Calculated properties

formula, space group, case, method, remark, result
MnBeZn2O4, I-42m, -, SevenNet-l3i5 (machine-learned potential), -, lowest optical phonon at the zone centre (negative if imaginary) 144.4 cm⁻¹
AgTiZr, I4mm, under uniaxial strain of -2% in the [100] direction, EAM (force field), -, lowest optical phonon at the zone centre (negative if imaginary) 103.5 cm⁻¹
Al2PSb, Pmc21, -, r2SCAN+D3(BJ)-ATM, -, lowest optical phonon at the zone centre (negative if imaginary) 57.52 cm⁻¹
MgTe, F4̄3m, under uniaxial strain of +1% in the [001] direction, PBEsol+D3(BJ)-ATM, -, lowest optical phonon at the zone centre (negative if imaginary) 248.7 cm⁻¹; mean electronic relative permittivity 5.617; long-wavelength refractive index (mean over directions) 2.370; birefringence (extraordinary less ordinary index) 0.005
Zn₃BeS₃Se, R3m, -, SevenNet-l3i5 (machine-learned potential), -, lowest optical phonon at the zone centre (negative if imaginary) 50.30 cm⁻¹
MgSiPBi, I2₁2₁2₁, -, HSE, -, lowest optical phonon at the zone centre (negative if imaginary) 68.87 cm⁻¹
AgMgBr₃, R3̄, lattice fixed to that of MgAgCl₃, GGA-PBEsol, -, lowest optical phonon at the zone centre (negative if imaginary) -25.50 cm⁻¹; mean electronic relative permittivity 4.805; long-wavelength refractive index (mean over directions) 2.192; birefringence (extraordinary less ordinary index) -0.083
Au₅Mn, P6̄2m, applied [0001]–[11̄00] shear of +2.25%, GGA-PBEsol, -, lowest optical phonon at the zone centre (negative if imaginary) 52.15 cm⁻¹
Sb3AlSe2S2Te2, Cm, -, rVV10, -, lowest optical phonon at the zone centre (negative if imaginary) 37.16 cm⁻¹
AlTaZrC, P6̄m2, -, PET-MAD-S 1.6 (machine-learned potential), -, lowest optical phonon at the zone centre (negative if imaginary) 65.31 cm⁻¹
CrSeTe, P3m1, -, r2SCAN+rVV10, -, lowest optical phonon at the zone centre (negative if imaginary) 112.8 cm⁻¹
Cu₅Ir, R32, -, PET-OMAD-S (machine-learned potential), -, lowest optical phonon at the zone centre (negative if imaginary) 96.93 cm⁻¹
AlIn₄N₄Sb, R3m, -, GGA-PBEsol, -, lowest optical phonon at the zone centre (negative if imaginary) 35.32 cm⁻¹
Cu4Zr2Se3S3, Cm, -1.5% biaxial strain in the (001) plane, PET-MAD-S 1.6 (machine-learned potential), -, lowest optical phonon at the zone centre (negative if imaginary) -25.81 cm⁻¹
SnCu₂Ag₂, I4mm, -, GGA-PBEsol, doubtful: it relaxed to a cell whose proportions differ from the given one's by over 8%, lowest optical phonon at the zone centre (negative if imaginary) 73.47 cm⁻¹
PtK₂P₂, Cmcm, -, MACE-MPA-0+D3(BJ) (machine-learned potential), doubtful: it relaxed to a cell whose proportions differ from the given one's by over 8%, lowest optical phonon at the zone centre (negative if imaginary) 45.98 cm⁻¹
MgInZr₂, P4/mmm, -, GGA-PBEsol, -, lowest optical phonon at the zone centre (negative if imaginary) 109.9 cm⁻¹; resistivity from phonons at 300 K (in the basal plane) 24.79 μΩ cm; resistivity from phonons at 300 K (along c) 81.54 μΩ cm; electron-phonon coupling constant λ 0.473; electrons' mean free path at 300 K 4.407 nm
In₄As₂NP, Cm, P = 2 GPa, r²SCAN, -, lowest optical phonon at the zone centre (negative if imaginary) 32.60 cm⁻¹
Pt₅Ti, Cmmm, -, EAM (force field), -, lowest optical phonon at the zone centre (negative if imaginary) 81.86 cm⁻¹
ZnCdCaO₃, P2₁/m, -, PET-OMAD-S (machine-learned potential), -, lowest optical phonon at the zone centre (negative if imaginary) 89.78 cm⁻¹; mean lattice thermal conductivity at 300 K 2.309 W/(m K); mean lattice thermal conductivity at 300 K with a single isotope of each element 2.317 W/(m K)
Bi₂GeO₅, Cmc2₁, -, r²SCAN, -, lowest optical phonon at the zone centre (negative if imaginary) 56.75 cm⁻¹; mean electronic relative permittivity 4.835; long-wavelength refractive index (mean over directions) 2.199
VBaF₆, R3̄m, -, WC, -, lowest optical phonon at the zone centre (negative if imaginary) 10.58 cm⁻¹
TiCu2Al, Fm-3m, -1.6% biaxial strain in the (001) plane, r²SCAN, -, lowest optical phonon at the zone centre (negative if imaginary) 147.1 cm⁻¹
Sn₂SSe, I4₁/amd, lattice fixed to that of Pb₂SSe, optB88-vdW, -, lowest optical phonon at the zone centre (negative if imaginary) -97.54 cm⁻¹